sinoite (disilicon dinitride oxide), nitrogen–silicon divacancy (V_N–V_Si) | PBE0 (remark: v_N–v_Si(-2) can rearrange into a lower defect; v_N–v_Si can rearrange into a lower defect; v_N(0) can rearrange into a lower defect; v_N can rearrange into a lower defect; the host may rearrange around v_Si(-2); v_Si can rearrange into a lower defect) | association energy for (V_N-V_Si)⁻² formed from V_N⁰ + V_Si⁻² (energy cost of separating the pair) 5.04 eV
InGaZnO4 (indium gallium zinc oxide) (P2/m, #10), lithium–tungsten complex (Li_Zn–W_In), an ordered alloy | PBE0 | association energy for (Li_Zn-W_In)⁺¹ formed from Li_Zn⁻¹ + W_In⁺² (energy cost of separating the pair) 0.75 eV | association energy for (Li_Zn-W_In)⁰ formed from Li_Zn⁻¹ + W_In⁺¹ (energy cost of separating the pair) 0.37 eV
alpha-quartz germanium(IV) oxide (P3121, #152), aluminum–aluminum complex (Al_Ge–Al_Ge) | HSE06 hybrid DFT | association energy for Fermi level in the middle of the gap (energy cost of separating the pair) -0.70 eV | association energy for Fermi level at the conduction band minimum (energy cost of separating the pair) -1.05 eV
4H-carborundum, germanium–magnesium complex (Ge_Si–Mg_Si) | r2SCAN meta-GGA | association energy for (Ge_Si-Mg_Si)⁺¹ formed from Ge_Si⁰ + Mg_Si⁺¹ (energy cost of separating the pair) -0.03 eV | association energy for (Ge_Si-Mg_Si)⁰ formed from Ge_Si⁰ + Mg_Si⁰ (energy cost of separating the pair) -0.04 eV | association energy for (Ge_Si-Mg_Si)⁻¹ formed from Ge_Si⁰ + Mg_Si⁻¹ (energy cost of separating the pair) -0.05 eV | association energy for (Ge_Si-Mg_Si)⁻² formed from Ge_Si⁰ + Mg_Si⁻² (energy cost of separating the pair) -0.10 eV
baddeleyite (zirconium(IV) oxide), titanium–vacancy complex (Ti_Zr–V_Zr) | r2SCAN meta-GGA (remark: Ti_Zr–v_Zr can rearrange into a lower defect; v_Zr can rearrange into a lower defect) | association energy for (Ti_Zr-V_Zr)⁻⁴ formed from Ti_Zr⁰ + V_Zr⁻⁴ (energy cost of separating the pair) 0.50 eV
alpha-quartz silicon(IV) oxide (P3221, #154), phosphorus–hydrogen complex (P_Si–H_i) | PBE0 (remark: P_Si–H_i(+2) is lower with its parts further apart) | association energy for (P_Si-H_i)⁺² formed from P_Si⁺¹ + H_i⁺¹ (energy cost of separating the pair) -1.70 eV
zinc-blende gallium monoarsenide, carbon–lithium complex (C_As–Li_i) | HSE06 hybrid DFT | association energy for (C_As-Li_i)⁰ formed from C_As⁻¹ + Li_i⁺¹ (energy cost of separating the pair) 0.25 eV
α-aluminum(III) oxide (R-3c, #167), calcium–vacancy complex (Ca_Al–V_O) | PBE0 | association energy for (Ca_Al-V_O)⁺² formed from Ca_Al⁰ + V_O⁺² (energy cost of separating the pair) 1.60 eV | association energy for (Ca_Al-V_O)⁺¹ formed from Ca_Al⁻¹ + V_O⁺² (energy cost of separating the pair) 2.20 eV | association energy for (Ca_Al-V_O)⁰ formed from Ca_Al⁻¹ + V_O⁺¹ (energy cost of separating the pair) 1.64 eV | association energy for (Ca_Al-V_O)⁻¹ formed from Ca_Al⁻¹ + V_O⁰ (energy cost of separating the pair) 0.74 eV
2H-aluminium nitride, boron–germanium complex (B_Al–Ge_Al) | PBE0 | association energy for (B_Al-Ge_Al)⁺¹ formed from B_Al⁰ + Ge_Al⁺¹ (energy cost of separating the pair) 0.08 eV | association energy for (B_Al-Ge_Al)⁻¹ formed from B_Al⁰ + Ge_Al⁻¹ (energy cost of separating the pair) 0.67 eV
zircon (ZrSiO4), lanthanum–yttrium complex (La_Zr–Y_Zr) | HSE06 hybrid DFT (remark: a lower state of La_Zr–Y_Zr(+1) may be missing) | association energy for Fermi level at the valence band maximum (energy cost of separating the pair) 0.22 eV
2H-MoS2 (P63/mmc), N on S's site next to interstitial H | HSE06 hybrid DFT | association energy for Fermi level at the valence band maximum (energy cost of separating the pair) 2.58 eV | association energy for Fermi level in the middle of the gap (energy cost of separating the pair) 2.86 eV | association energy for Fermi level at the conduction band minimum (energy cost of separating the pair) 2.12 eV | association energy for neutral pair from neutral constituents (energy cost of separating the pair) 3.52 eV
c-boron nitride, vacancy–hydrogen complex (V_N–H_i) | PBE0 (remark: v_N–H_i can rearrange into a lower defect; v_N can rearrange into a lower defect) | association energy for (V_N-H_i)⁺¹ formed from V_N⁺¹ + H_i⁰ (energy cost of separating the pair) 4.06 eV | association energy for (V_N-H_i)⁰ formed from V_N⁺¹ + H_i⁻¹ (energy cost of separating the pair) 4.64 eV
rhombohedral LaAlO3 (R-3c), N on O's site next to Si on Al's site | HSE06 hybrid DFT (remark: N_O–Si_Al(+5) may not be converged) | association energy for (N_O-Si_Al)⁺⁵ formed from N_O⁺⁴ + Si_Al⁺¹ (energy cost of separating the pair) -0.22 eV
monoclinic HfO2 (P21/c), Lu on Hf's site next to Si on Hf's site | HSE06 hybrid DFT (remark: the host may rearrange around Lu_Hf–Si_Hf(+1)) | association energy for (Lu_Hf-Si_Hf)⁺¹ formed from Lu_Hf⁰ + Si_Hf⁺¹ (energy cost of separating the pair) 0.61 eV
monoclinic gallium sesquioxide, sulfur–gallium complex (S_O–Ga_i) | HSE06 hybrid DFT (remark: S_O–Ga_i(+3) may not be converged) | association energy for Fermi level in the middle of the gap (energy cost of separating the pair) 0.36 eV
bixbyite In2O3 (Ia-3), Mo on In's site next to a vacancy of In | HSE06 hybrid DFT | association energy for (Mo_In-V_In)⁰ formed from Mo_In⁺¹ + V_In⁻¹ (energy cost of separating the pair) 3.66 eV